Relaxed structures from a DFT study of these cases:
- N on Si's site with added H near the interface of HfO2 on Si(001)
- N on Si's site near the interface of HfO2 on Si(001)

They can include metastable forms and reference structures, such as a clean host or a free molecule. Learned potentials proposed many of the starting structures, and made any amorphous part.

A periodic cell (H4Hf39NO90Si103, charge +1), relaxed in HSE06:
237
Lattice="10.8885 0 0 0 10.8885 0 -0.3885 -0.5417 31.6355" pbc="T T T"
O 6.47 9.58 0.011
O 1.31 9.36 0.2
O 1.164 4.144 0.332
Si 7.624 8.409 0.445
Si 0.148 10.499 0.411
Si 5.347 10.725 0.46
Si 2.391 3.09 0.589
Si 10.851 5.202 0.667
Si 2.366 8.236 0.745
Si 7.415 3.196 0.806
Si 5.813 4.989 0.762
Si 1.205 1.335 1.709
Si 9.308 9.517 1.732
Si 6.49 1.359 1.9
Si 6.66 6.821 1.935
Si 3.897 9.533 1.917
Si 3.95 4.135 1.972
Si 9.276 4.063 1.959
Si 1.099 6.766 2.009
Si 7.98 0.011 3.15
Si 2.513 0.044 3.211
Si 10.693 2.631 3.17
Si 10.591 8.18 3.242
Si 5.177 2.688 3.341
Si 2.552 5.468 3.31
Si 8.015 5.501 3.33
Si 5.245 8.153 3.262
Si 9.312 1.347 4.573
Si 1.148 4.044 4.56
Si 6.594 4.105 4.62
Si 6.622 9.549 4.559
Si 1.117 9.557 4.559
Si 3.816 1.345 4.677
Si 3.869 6.842 4.657
Si 9.333 6.84 4.696
Si 7.97 2.729 5.949
Si 5.238 -0.018 5.956
Si 10.648 0.003 5.954
Si 2.46 2.727 5.998
Si 10.714 5.429 5.956
Si 5.226 5.464 5.993
Si 2.476 8.201 5.956
Si 7.932 8.209 5.981
Si 1.083 1.373 7.344
Si 6.581 1.373 7.305
Si 3.846 4.095 7.333
Si 9.334 4.093 7.318
Si 1.15 6.81 7.33
Si 6.575 6.859 7.343
Si 3.856 9.526 7.324
Si 9.292 9.552 7.341
Si 2.479 0.008 8.643
Si 7.969 5.485 8.634
Si 7.92 0.025 8.693
Si 5.215 2.728 8.67
Si 10.646 2.743 8.739
Si 2.503 5.456 8.705
Si 5.193 8.182 8.733
Si 10.65 8.17 8.671
Si 3.815 1.363 10.009
Si 6.594 4.141 9.965
Si 9.3 6.817 10.046
Si 1.13 9.539 10.006
Si 9.233 1.393 10.081
Si 1.162 4.099 10.095
Si 3.855 6.782 10.097
Si 6.543 9.591 10.084
Si 10.659 0.03 11.347
Si 5.133 0.076 11.447
Si 7.869 2.831 11.407
Si 5.259 5.391 11.424
Si 10.669 5.464 11.419
Si 2.476 8.185 11.38
Si 7.883 8.157 11.375
Si 2.536 2.701 11.452
Si 9.246 9.576 12.621
Si 1.097 1.373 12.766
Si 6.318 1.671 12.775
Si 9.286 4.123 12.778
Si 1.196 6.789 12.753
Si 6.547 6.796 12.791
Si 3.798 9.529 12.776
Si 4.045 3.919 12.853
Si 7.824 0.192 13.812
N 5.173 2.784 13.973
Si 10.608 8.189 13.996
Si 2.516 0.091 14.123
Si 10.672 2.782 14.139
Si 2.659 5.386 14.112
Si 5.133 8.133 14.13
Si 7.853 5.378 14.156
Si 6.574 9.67 15.124
Si 4.075 1.665 15.187
Si 9.168 1.38 15.295
Si 6.262 3.87 15.28
Si 9.318 6.784 15.449
Si 1.094 9.512 15.42
Si 1.201 4.158 15.476
Si 3.853 6.77 15.641
Si 7.994 8.431 16.416
Si 10.262 -0.242 16.53
Si 5.389 0.199 16.544
Si 7.489 2.345 16.615
Si 1.906 7.674 16.635
Si 2.832 3.026 16.75
Si 0.25 5.922 16.703
Si 5.021 5.177 17.041
O 9.119 9.521 17.152
O 6.528 1.166 17.274
O 6.778 7.863 17.29
O 3.876 4.059 17.554
O 4.432 10.333 17.601
H 8.007 3.213 17.706
O 10.55 0.418 17.997
O 2.278 2.104 17.96
H 2.11 8.051 18.051
O -0.004 5.414 18.209
O 5.799 5.643 18.394
Hf 6.04 7.913 19.145
Hf 9.288 10.158 19.297
Hf 1.044 1.367 19.377
O 7.866 8.801 19.415
O 3.959 7.871 19.517
Hf 3.698 10.02 19.517
O 1.669 10.266 19.465
O 10.614 2.792 19.726
O 8.132 0.805 19.865
O 8.62 6.059 19.852
O 4.337 1.067 19.98
O 6.048 2.954 20.04
Hf 10.168 4.793 19.955
O 5.624 9.746 20.175
Hf 4.029 3.157 20.272
O 10.2 8.683 20.304
O 2.561 4.556 20.486
Hf 6.917 4.867 20.482
O 10.548 0.332 20.739
Hf 6.278 0.836 20.724
O 8.577 3.7 20.677
O 6.595 7.015 20.792
O 2.142 2.006 20.976
O 4.893 5.021 21.06
Hf 3.378 6.594 21.12
Hf 8.472 7.791 21.193
Hf 9.265 1.925 21.37
Hf 0.93 9.539 21.421
O 0.4 5.232 21.528
O 2.99 10.042 21.508
O 1.583 7.596 21.571
O 7.606 9.782 21.889
O 7.362 1.829 22.187
O 4.133 2.821 22.263
Hf 1.706 3.773 22.267
O 4.474 7.698 22.268
O 9.198 6.279 22.429
O -0.164 2.769 22.527
O 6.968 4.849 22.524
O 5.287 0.306 22.557
Hf 3.248 0.77 22.681
O 10.221 8.682 22.828
O 3.113 5.425 22.923
Hf 5.758 9.043 22.874
Hf 0.218 6.72 22.997
O 1.165 -0.293 23.216
Hf 5.072 4.491 23.241
O 7.494 7.904 23.299
O 9.321 0.693 23.359
O 2.102 2.192 23.616
Hf 8.679 9.706 23.709
Hf 7.904 5.947 24.036
Hf 0.288 1.431 24.06
Hf 6.818 1.449 24.107
O 0.933 5 24.05
O 1.688 7.684 24.336
O 3.399 -0.357 24.435
O 6.013 3.198 24.446
O 5.799 5.948 24.52
O 6.725 10.325 24.451
O 9.998 6.598 24.841
O 5.064 8.515 24.779
Hf 2.673 5.959 24.949
O 3.716 4.207 25.072
O 8.615 4.363 25.226
Hf 1.726 9.532 25.252
O 0.323 2.809 25.524
O 5.153 1.275 25.582
O 8.045 1.475 25.741
O 8.913 9.55 25.691
O 0.811 0.36 25.763
Hf -0.303 4.749 25.77
O 7.725 6.96 25.878
Hf 4.84 10.219 25.912
Hf 5.76 7.177 26.145
Hf 4.449 2.963 26.381
O 1.477 5.619 26.546
O 3.722 6.792 26.49
Hf 9.491 7.718 26.572
O 0.413 8.678 26.718
O 3.109 9.461 26.775
Hf 7.866 3.24 26.863
O 5.998 4.135 26.923
O 6.281 9.124 27.059
Hf 8.085 -0.198 27.309
Hf 0.558 1.78 27.346
O 2.594 2.646 27.342
O 9.851 3.339 27.351
O 9.972 5.939 27.515
O 9.895 0.447 27.836
O 4.574 0.255 27.945
O 7.167 1.631 28.005
Hf 2.403 6.615 28.124
O 6.179 6.671 28.157
O 8.981 8.861 28.206
O 1.496 0.178 28.547
O 7.888 4.257 28.75
O 3.745 5.228 28.669
Hf -0.01 9.686 28.704
O 4.806 2.888 28.814
Hf 3.177 9.892 28.808
Hf 5.913 4.818 28.92
Hf 10.167 4.576 29.026
O 1.698 8.421 28.991
O 0.605 2.929 29.075
Hf 2.577 3.569 29.166
O 1.279 5.313 29.19
Hf 6.395 8.433 29.201
O 7.006 10.382 29.188
Hf 5.714 1.103 29.279
O 4.419 8.398 29.252
O 10.243 10.243 30.515
O 4.462 -0.048 30.65
O 7.495 7.377 30.563
O 2.779 2.447 30.804
O 5.39 4.842 30.83
O 9.808 5.107 30.902
H 7.24 2.301 30.964
H 2.638 7.007 31.238

A periodic cell (H4Hf39NO90Si103, charge +1), relaxed in HSE06:
237
Lattice="10.8885 0 0 0 10.8885 0 -0.3885 -0.5417 31.6355" pbc="T T T"
O 6.49 9.58 0.006
O 1.336 9.359 0.196
O 1.182 4.141 0.331
Si 7.64 8.403 0.426
Si 0.166 10.49 0.406
Si 5.371 10.728 0.457
Si 2.407 3.082 0.577
Si 10.867 5.196 0.666
Si 2.392 8.232 0.73
Si 7.443 3.191 0.791
Si 5.832 4.979 0.755
Si 1.228 1.325 1.701
Si 9.33 9.5 1.721
Si 6.526 1.352 1.888
Si 6.686 6.811 1.923
Si 3.925 9.524 1.906
Si 3.974 4.118 1.963
Si 9.299 4.05 1.955
Si 1.127 6.758 1.995
Si 8.01 -0.002 3.138
Si 2.541 0.032 3.2
Si 10.72 2.62 3.164
Si 10.619 8.167 3.229
Si 5.209 2.671 3.325
Si 2.577 5.458 3.296
Si 8.04 5.49 3.32
Si 5.271 8.141 3.251
Si 1.15 9.54 4.544
Si 6.652 9.535 4.545
Si 9.344 1.328 4.561
Si 1.177 4.034 4.551
Si 6.623 4.084 4.605
Si 3.897 6.827 4.646
Si 3.853 1.329 4.663
Si 9.366 6.822 4.682
Si 5.271 -0.037 5.945
Si 10.686 -0.013 5.937
Si 8.004 2.711 5.936
Si 2.504 8.187 5.948
Si 2.505 2.719 5.978
Si 5.25 5.436 5.971
Si 10.745 5.416 5.952
Si 7.964 8.19 5.961
Si 1.137 1.354 7.311
Si 6.615 1.358 7.291
Si 3.875 4.084 7.332
Si 9.367 4.072 7.31
Si 1.184 6.794 7.329
Si 6.61 6.821 7.306
Si 3.891 9.508 7.314
Si 9.335 9.525 7.316
Si 2.519 0.003 8.633
Si 7.991 5.462 8.62
Si 7.963 -0.002 8.659
Si 5.251 2.71 8.661
Si 10.729 2.739 8.706
Si 2.534 5.443 8.714
Si 5.212 8.115 8.691
Si 10.684 8.155 8.668
Si 9.341 1.343 10.009
Si 3.842 1.371 10.007
Si 6.603 4.138 9.964
Si 9.333 6.781 10.028
Si 1.18 9.525 9.992
Si 6.607 9.496 10.002
Si 1.213 4.076 10.118
Si 3.894 6.754 10.118
Si 5.13 -0.063 11.323
Si 8.028 2.867 11.292
Si 10.723 0.011 11.35
Si 10.696 5.451 11.422
Si 7.92 8.11 11.367
Si 2.509 8.181 11.383
Si 2.602 2.711 11.505
Si 5.269 5.354 11.475
Si 6.79 1.219 12.274
Si 9.353 9.477 12.588
Si 1.138 1.374 12.776
Si 9.32 4.126 12.815
Si 1.204 6.801 12.753
Si 6.567 6.784 12.799
Si 3.817 9.521 12.807
Si 4.035 3.96 12.992
Si 7.979 0.046 13.804
Si 10.651 8.162 14.019
Si 2.617 5.453 14.115
Si 5.146 8.117 14.145
Si 2.56 0.133 14.16
Si -0.17 2.786 14.158
Si 7.833 5.359 14.188
N 4.938 3.062 14.288
Si 6.547 9.7 15.117
Si 9.17 1.405 15.273
Si 4.041 1.777 15.281
Si 6.182 3.923 15.352
Si 1.099 9.544 15.427
Si 1.207 4.201 15.513
Si 9.296 6.801 15.454
Si 3.837 6.791 15.673
Si 7.969 8.463 16.419
Si 10.247 -0.214 16.536
Si 5.375 0.257 16.55
Si 7.472 2.374 16.592
Si 0.224 5.957 16.727
Si 1.888 7.707 16.66
Si 2.817 3.068 16.841
Si 5.048 5.223 17.094
O 9.107 9.544 17.15
O 6.56 1.169 17.277
O 6.762 7.886 17.297
O 3.89 4.108 17.612
O 4.455 10.352 17.619
H 8.079 3.196 17.673
O 10.529 0.45 18.002
O 2.267 2.225 18.109
H 2.08 8.089 18.076
O -0.033 5.445 18.23
O 5.784 5.721 18.467
Hf 6.012 7.938 19.156
Hf 9.25 10.193 19.301
Hf 0.998 1.393 19.421
O 7.828 8.844 19.419
O 3.93 7.902 19.522
Hf 3.67 10.045 19.53
O 1.642 10.295 19.475
O 10.565 2.819 19.753
O 8.095 0.841 19.875
O 8.583 6.098 19.855
O 4.3 1.092 19.986
O 6 2.99 20.032
Hf 10.126 4.824 19.972
Hf 3.976 3.184 20.245
O 5.578 9.767 20.24
O 10.17 8.715 20.293
O 2.514 4.576 20.495
Hf 6.872 4.908 20.481
Hf 6.239 0.88 20.731
O 8.529 3.735 20.682
O 10.503 0.355 20.758
O 6.566 7.065 20.819
O 2.096 2.013 21.015
O 4.848 5.051 21.058
Hf 3.343 6.618 21.122
Hf 8.452 7.824 21.2
Hf 9.224 1.961 21.381
Hf 0.896 9.558 21.427
O 0.365 5.252 21.541
O 2.956 10.069 21.519
O 1.544 7.618 21.572
O 7.593 9.807 21.889
O 7.321 1.871 22.189
O 4.087 2.853 22.252
Hf 1.677 3.793 22.282
O 4.431 7.72 22.274
O 9.163 6.298 22.429
O -0.2 2.793 22.542
O 6.926 4.876 22.525
O 5.258 0.347 22.567
Hf 3.219 0.806 22.681
O 10.18 8.697 22.817
Hf 5.734 9.066 22.839
O 3.076 5.451 22.925
Hf 0.184 6.74 23.001
O 1.118 -0.282 23.23
Hf 5.032 4.511 23.235
O 7.464 7.929 23.304
O 9.272 0.726 23.371
O 2.07 2.211 23.635
Hf 8.646 9.73 23.715
Hf 7.868 5.968 24.035
Hf 0.251 1.45 24.066
Hf 6.793 1.47 24.108
O 0.903 5.02 24.056
O 1.653 7.707 24.337
O 3.362 -0.325 24.44
O 5.967 3.215 24.443
O 6.697 10.345 24.439
O 5.764 5.968 24.52
O 9.967 6.619 24.842
O 5.036 8.541 24.762
Hf 2.644 5.983 24.948
O 3.682 4.231 25.069
O 8.585 4.382 25.226
Hf 1.697 9.557 25.245
O 0.29 2.828 25.528
O 5.137 1.292 25.587
O 8.015 1.495 25.749
O 8.885 9.572 25.696
O 0.778 0.379 25.77
Hf 10.555 4.769 25.769
O 7.694 6.979 25.878
Hf 4.816 10.237 25.898
Hf 5.727 7.205 26.133
Hf 4.428 2.985 26.368
O 1.449 5.637 26.546
O 3.694 6.812 26.49
Hf 9.458 7.737 26.572
O 0.382 8.697 26.72
O 3.087 9.474 26.77
Hf 7.844 3.261 26.868
O 5.976 4.153 26.918
O 6.255 9.147 27.053
Hf 8.06 -0.172 27.312
Hf 0.535 1.799 27.347
O 2.569 2.666 27.336
O 9.827 3.358 27.356
O 9.946 5.959 27.517
O 9.871 0.466 27.843
O 4.549 0.274 27.942
O 7.151 1.657 28.017
Hf 2.372 6.626 28.12
O 6.148 6.693 28.148
O 8.951 8.878 28.208
O 1.476 0.192 28.545
O 3.721 5.248 28.674
Hf -0.03 9.699 28.691
O 4.782 2.909 28.802
O 7.865 4.283 28.75
Hf 3.157 9.902 28.791
Hf 5.889 4.84 28.91
Hf 10.145 4.593 29.026
O 1.682 8.431 28.985
O 0.585 2.945 29.078
O 6.985 -0.484 29.183
Hf 2.559 3.582 29.16
O 1.254 5.326 29.19
Hf 6.389 8.451 29.191
Hf 5.686 1.123 29.274
O 4.415 8.433 29.267
O 7.497 7.375 30.543
O 10.244 10.235 30.518
O 4.476 -0.022 30.667
O 2.782 2.444 30.788
O 5.386 4.841 30.828
O 9.805 5.102 30.913
H 7.274 2.301 30.953
H 2.659 7.006 31.219

A periodic cell (H4Hf39NO90Si103, net moment 1 μB), relaxed in HSE06:
237
Lattice="10.8885 0 0 0 10.8885 0 -0.3885 -0.5417 31.6355" pbc="T T T"
O 6.58 9.663 0.079
O 1.417 9.423 0.175
O 1.243 4.2 0.324
Si 7.69 8.447 0.435
Si 0.21 10.511 0.412
Si 2.434 3.103 0.592
Si 5.499 10.828 0.558
Si 5.89 4.999 0.747
Si 0.019 5.234 0.667
Si 2.469 8.295 0.727
Si 7.519 3.227 0.812
Si 1.26 1.355 1.715
Si 9.396 9.518 1.741
Si 6.736 6.841 1.916
Si 3.998 9.585 1.918
Si 6.639 1.419 1.986
Si 4.034 4.137 1.954
Si 9.362 4.092 1.983
Si 1.194 6.807 1.977
Si 8.107 0.029 3.185
Si 2.596 0.072 3.212
Si 10.775 2.656 3.189
Si 10.693 8.198 3.242
Si 2.642 5.494 3.281
Si 8.094 5.537 3.331
Si 5.332 8.181 3.256
Si 5.274 2.734 3.363
Si 9.423 1.363 4.606
Si 1.25 4.071 4.553
Si 6.687 4.144 4.639
Si 3.961 6.859 4.646
Si 1.211 9.578 4.563
Si 6.719 9.566 4.56
Si 3.913 1.374 4.67
Si 9.428 6.862 4.691
Si 5.335 0.01 5.945
Si 10.81 5.449 5.948
Si 10.758 0.019 5.976
Si 2.567 2.753 5.992
Si 8.065 2.751 5.957
Si 5.319 5.498 6.003
Si 2.571 8.217 5.952
Si 8.035 8.23 5.979
Si 1.207 1.391 7.34
Si 6.681 1.388 7.311
Si 3.95 4.114 7.337
Si 9.444 4.11 7.315
Si 1.246 6.822 7.329
Si 6.678 6.888 7.344
Si 3.954 9.556 7.306
Si 9.391 9.563 7.35
Si 8.072 5.501 8.624
Si 2.586 0.021 8.65
Si 8.023 0.038 8.7
Si 5.315 2.74 8.677
Si 10.777 2.76 8.723
Si 2.603 5.47 8.705
Si 5.299 8.234 8.71
Si 10.75 8.179 8.678
Si 3.919 1.37 10.022
Si 9.381 1.403 10.049
Si 6.711 4.152 9.957
Si 3.964 6.833 10.049
Si 9.4 6.821 10.048
Si 1.233 9.546 10.013
Si 1.286 4.092 10.105
Si 6.629 9.621 10.1
Si -0.115 0.04 11.358
Si 8.022 2.816 11.356
Si 5.352 5.449 11.354
Si -0.111 5.456 11.408
Si 2.59 8.192 11.375
Si 7.973 8.168 11.366
Si 5.246 0.125 11.488
Si 2.672 2.714 11.487
Si 9.317 9.597 12.612
Si 1.311 6.769 12.736
Si 1.22 1.363 12.8
Si 6.45 1.779 12.756
Si 4.25 3.96 12.806
Si 9.398 4.111 12.765
Si 6.656 6.78 12.776
Si 3.9 9.532 12.788
N 5.544 3.057 13.698
Si 7.879 0.205 13.813
Si 10.654 8.131 13.932
Si 2.767 5.335 14.089
Si 5.221 8.098 14.112
Si 2.492 -0.065 14.178
Si -0.135 2.749 14.151
Si 7.964 5.352 14.153
Si 6.668 9.621 15.114
Si 6.359 3.834 15.151
Si 9.234 1.349 15.314
Si 9.439 6.731 15.382
Si 1.07 9.39 15.402
Si 1.326 4.083 15.479
Si 3.923 6.738 15.616
Si 3.76 1.095 15.748
Si 8.106 8.345 16.37
Si 10.301 10.59 16.54
Si 7.483 2.291 16.569
Si 1.966 7.609 16.623
Si 0.331 5.85 16.677
Si 5.509 -0.089 16.753
Si 2.857 2.931 16.888
Si 5.114 5.114 16.945
O 6.958 7.66 17.247
O 9.153 9.475 17.169
O 6.559 1.093 17.263
O 4.001 3.983 17.488
H 7.958 3.17 17.674
O 10.573 0.383 18.011
H 2.15 8.043 18.025
O 5.034 9.811 17.988
O -0.027 5.376 18.178
O 2.335 2.361 18.334
O 5.816 5.614 18.343
Hf 5.956 7.95 18.949
Hf 9.196 10.185 19.285
Hf 0.975 1.346 19.445
O 7.683 8.93 19.376
O 3.894 7.823 19.533
O 1.649 10.247 19.533
Hf 3.655 9.935 19.709
O 8.051 0.847 19.847
O 10.55 2.786 19.756
O 8.575 6.1 19.824
O 4.284 1.001 19.917
Hf 10.102 4.809 19.92
O 5.921 2.94 20.025
Hf 3.886 3.118 20.177
O 10.063 8.705 20.305
Hf 6.796 4.893 20.366
O 2.435 4.518 20.477
O 8.476 3.726 20.584
O 6.483 7.041 20.639
O 5.456 9.68 20.624
Hf 6.212 0.856 20.749
O 10.457 0.334 20.756
O 4.778 5.009 20.968
O 2.051 1.923 21.057
Hf 3.314 6.566 21.103
Hf 8.324 7.782 21.126
Hf 9.182 1.971 21.334
O 0.297 5.232 21.521
Hf 0.822 9.532 21.46
O 1.488 7.602 21.551
O 2.919 10.024 21.628
O 7.584 9.859 21.871
O 7.298 1.893 22.146
O 3.996 2.855 22.214
Hf 1.625 3.772 22.269
O 4.409 7.615 22.284
O 6.863 4.935 22.428
O 9.104 6.333 22.405
O -0.263 2.776 22.533
O 5.215 0.454 22.622
Hf 3.166 0.842 22.718
Hf 5.654 9.082 22.732
O 3.021 5.394 22.907
O 10.174 8.709 22.859
Hf 0.126 6.727 22.978
O 1.049 -0.287 23.248
Hf 5.004 4.491 23.178
O 7.364 7.921 23.2
O 9.188 0.72 23.391
O 1.998 2.218 23.659
Hf 8.585 9.707 23.684
O 0.839 5.004 24.032
Hf 7.793 5.97 23.989
Hf 0.171 1.44 24.068
Hf 6.765 1.461 24.059
O 6.003 3.225 24.326
O 1.616 7.679 24.323
O 6.621 10.325 24.418
O 3.283 -0.281 24.466
O 5.695 5.952 24.49
O 4.934 8.543 24.733
O 9.902 6.611 24.819
Hf 2.597 5.935 24.917
O 3.647 4.185 25.076
O 8.511 4.387 25.189
Hf 1.624 9.544 25.208
O 0.205 2.817 25.523
O 5.104 1.333 25.573
O 7.957 1.483 25.747
Hf 10.473 4.761 25.746
O 8.816 9.573 25.678
O 0.711 0.37 25.772
O 7.614 7.004 25.821
Hf 4.792 10.252 25.84
Hf 5.64 7.217 26.087
Hf 4.324 2.953 26.428
O 1.378 5.589 26.507
O 3.624 6.765 26.48
Hf 9.385 7.739 26.539
O 0.314 8.686 26.686
O 3.05 9.419 26.714
Hf 7.756 3.265 26.834
O 5.892 4.149 26.884
O 6.188 9.159 27.024
Hf 7.992 -0.146 27.279
Hf 0.447 1.792 27.343
O 9.74 3.353 27.338
O 2.459 2.657 27.355
O 9.874 5.957 27.491
O 4.459 0.297 27.92
O 9.805 0.447 27.851
O 7.107 1.69 28.013
Hf 2.253 6.573 28.074
O 6.041 6.722 28.132
O 8.883 8.858 28.194
O 1.407 0.167 28.525
O 7.79 4.321 28.716
O 3.619 5.246 28.702
Hf -0.11 9.681 28.686
Hf 3.071 9.859 28.663
O 4.696 2.922 28.756
Hf 5.801 4.856 28.877
O 1.623 8.384 28.927
Hf 10.029 4.585 29.015
O 6.942 -0.461 29.129
O 0.475 2.924 29.089
Hf 2.446 3.572 29.18
O 1.146 5.302 29.164
Hf 6.379 8.477 29.174
Hf 5.617 1.132 29.258
O 4.43 8.601 29.376
O 7.493 7.427 30.537
O 10.234 10.212 30.526
O 4.669 0.19 30.828
O 2.75 2.424 30.772
O 5.409 4.835 30.81
O 9.792 5.093 30.92
H 7.359 2.307 30.989
H 2.729 7.066 31.212

A periodic cell (H4Hf39NO90Si103, net moment 1 μB), relaxed in HSE06:
237
Lattice="10.8885 0 0 0 10.8885 0 -0.3885 -0.5417 31.6355" pbc="T T T"
O 1.278 9.316 0.194
O 1.143 4.108 0.316
Si 7.601 8.376 0.418
Si 0.133 10.472 0.408
Si 5.325 10.697 0.441
Si 2.378 3.062 0.565
Si 10.839 5.172 0.665
Si 2.345 8.201 0.732
Si 7.396 3.163 0.793
Si 5.795 4.96 0.751
Si 1.198 1.302 1.698
Si 9.286 9.479 1.712
Si 6.474 1.32 1.881
Si 9.261 4.026 1.946
Si 6.647 6.788 1.922
Si 3.881 9.497 1.901
Si 3.933 4.096 1.957
Si 1.09 6.727 2.005
Si 7.958 -0.034 3.135
Si 2.498 0.003 3.201
Si 10.677 2.591 3.159
Si 5.227 8.113 3.25
Si 10.57 8.139 3.225
Si 5.154 2.639 3.321
Si 2.536 5.422 3.303
Si 7.998 5.46 3.319
Si 1.099 9.51 4.542
Si 9.294 1.299 4.556
Si 1.133 3.998 4.555
Si 6.571 4.051 4.596
Si 3.856 6.793 4.646
Si 6.605 9.503 4.552
Si 3.802 1.297 4.67
Si 9.32 6.796 4.685
Si 10.628 -0.049 5.937
Si 7.943 2.677 5.929
Si 2.455 8.15 5.938
Si 5.221 -0.069 5.952
Si 2.442 2.675 5.994
Si 5.207 5.401 5.975
Si 10.697 5.382 5.95
Si 7.916 8.157 5.974
Si 1.058 1.317 7.33
Si 6.567 1.32 7.301
Si 3.83 4.04 7.331
Si 9.303 4.042 7.294
Si 1.138 6.762 7.325
Si 6.562 6.784 7.319
Si 3.838 9.462 7.311
Si 9.28 9.5 7.335
Si 2.456 -0.053 8.623
Si 7.953 5.425 8.632
Si 7.905 -0.033 8.689
Si 5.201 2.672 8.672
Si 10.599 2.684 8.71
Si 2.484 5.401 8.704
Si 5.173 8.088 8.7
Si 10.637 8.117 8.671
Si 3.791 1.294 9.988
Si 6.588 4.082 9.977
Si 9.288 6.758 10.046
Si 1.121 9.485 10.008
Si 6.528 9.483 10.033
Si 9.205 1.351 10.086
Si 1.104 4.04 10.056
Si 3.856 6.705 10.108
Si 10.644 -0.014 11.34
Si 5.125 -0.051 11.366
Si 2.473 2.653 11.385
Si 7.823 2.753 11.444
Si 10.646 5.401 11.426
Si 2.475 8.12 11.377
Si 7.867 8.09 11.373
Si 5.242 5.297 11.457
Si 9.224 9.54 12.61
Si 6.202 1.542 12.715
Si 1.097 1.319 12.759
Si 4.012 3.74 12.808
Si 9.269 4.064 12.811
Si 1.208 6.718 12.751
Si 6.545 6.73 12.81
Si 3.79 9.476 12.772
N 4.915 2.412 13.661
Si 7.792 0.158 13.793
Si 10.655 8.196 13.961
Si 2.517 0.047 14.14
Si 2.703 5.303 14.094
Si 5.149 8.1 14.133
Si 10.702 2.742 14.151
Si 7.96 5.44 14.21
Si 4.099 1.613 15.099
Si 6.592 9.632 15.15
Si 9.158 1.35 15.262
Si 9.412 6.841 15.426
Si 1.112 9.486 15.405
Si 1.249 4.124 15.5
Si 3.89 6.712 15.63
Si 6.708 4.233 15.789
Si 8.03 8.411 16.44
Si 10.279 -0.249 16.508
Si 5.43 0.219 16.533
Si 1.95 7.647 16.605
Si 2.954 3.028 16.739
Si 0.294 5.914 16.686
Si 7.661 2.347 16.775
Si 5.122 5.273 17.169
O 9.135 9.534 17.174
O 6.549 1.211 17.255
O 6.861 7.8 17.353
O 4.012 4.052 17.571
O 4.55 10.341 17.67
O 10.578 0.449 17.968
O 2.377 2.151 17.994
H 8.381 2.781 17.995
H 2.166 8.036 18.017
O -0.01 5.452 18.203
O 5.708 5.794 18.615
Hf 6.044 7.955 19.179
Hf 1.06 1.422 19.344
Hf 9.292 10.218 19.28
O 7.842 8.898 19.445
O 3.956 7.944 19.543
Hf 3.717 10.074 19.541
O 1.697 10.326 19.469
O 10.628 2.847 19.726
O 8.133 0.86 19.874
Hf 10.162 4.852 19.944
O 8.614 6.133 19.863
O 4.364 1.119 20.006
O 6.054 3.031 20.048
Hf 4.036 3.214 20.239
O 10.211 8.744 20.275
O 5.59 9.77 20.359
O 2.572 4.613 20.467
Hf 6.912 4.944 20.513
O 10.557 0.39 20.724
O 8.577 3.759 20.667
Hf 6.292 0.896 20.752
O 6.608 7.113 20.861
O 2.141 2.054 20.964
O 4.891 5.075 21.109
Hf 3.373 6.645 21.12
Hf 8.502 7.864 21.205
Hf 9.275 1.986 21.357
Hf 0.928 9.597 21.416
O 0.405 5.279 21.517
O 2.982 10.105 21.532
O 1.574 7.65 21.57
O 7.64 9.852 21.9
O 7.375 1.9 22.192
O 4.109 2.884 22.249
Hf 1.714 3.814 22.247
O 4.453 7.73 22.291
O 9.197 6.319 22.43
O -0.161 2.818 22.525
O 6.971 4.885 22.548
O 5.299 0.401 22.597
Hf 3.259 0.842 22.674
O 10.199 8.715 22.799
Hf 5.773 9.09 22.796
O 3.085 5.468 22.923
Hf 0.216 6.761 22.99
O 1.131 -0.263 23.231
Hf 5.055 4.54 23.241
O 7.5 7.96 23.305
O 9.315 0.749 23.37
O 2.097 2.24 23.613
Hf 8.676 9.758 23.722
Hf 7.903 5.999 24.039
Hf 0.282 1.479 24.057
Hf 6.817 1.489 24.103
O 0.918 5.044 24.052
O 1.674 7.73 24.334
O 3.378 -0.286 24.439
O 5.977 3.227 24.444
O 6.733 10.365 24.433
O 5.795 5.992 24.52
O 5.063 8.571 24.749
O 9.991 6.645 24.842
Hf 2.657 6.005 24.946
O 3.705 4.258 25.071
O 8.607 4.406 25.236
Hf 1.715 9.584 25.238
O 0.316 2.854 25.523
O 5.167 1.307 25.598
O 8.904 9.593 25.706
O 0.798 0.407 25.766
O 8.035 1.511 25.755
Hf -0.309 4.794 25.769
O 7.718 7.008 25.881
Hf 4.83 10.254 25.889
Hf 5.748 7.235 26.122
Hf 4.451 3.002 26.363
O 3.717 6.838 26.482
O 1.473 5.666 26.551
Hf 9.484 7.758 26.574
O 0.399 8.728 26.712
O 3.1 9.501 26.762
Hf 7.869 3.27 26.872
O 6.001 4.156 26.923
O 6.266 9.162 27.057
Hf 8.075 -0.165 27.322
Hf 0.552 1.819 27.342
O 2.591 2.681 27.331
O 9.852 3.378 27.356
O 9.968 5.98 27.52
O 9.886 0.488 27.843
O 4.568 0.281 27.946
O 7.168 1.662 28.029
Hf 2.42 6.656 28.129
O 6.168 6.699 28.136
O 8.975 8.897 28.21
O 1.492 0.213 28.542
O 3.752 5.254 28.658
Hf -0.015 9.72 28.694
O 4.8 2.913 28.807
O 7.886 4.291 28.752
Hf 3.168 9.925 28.796
Hf 5.915 4.849 28.913
Hf 10.18 4.614 29.025
O 1.684 8.454 28.985
O 0.611 2.966 29.071
O 6.987 -0.49 29.195
Hf 2.585 3.594 29.157
O 1.289 5.348 29.191
O 4.378 8.388 29.215
Hf 6.361 8.45 29.192
Hf 5.703 1.129 29.281
O 7.463 7.353 30.531
O 10.242 10.247 30.515
O 4.439 -0.065 30.634
O 2.773 2.441 30.781
O 5.372 4.831 30.823
H 7.219 2.274 30.948
O 9.804 5.107 30.906
H 2.615 6.977 31.22
O 6.052 9.005 31.611
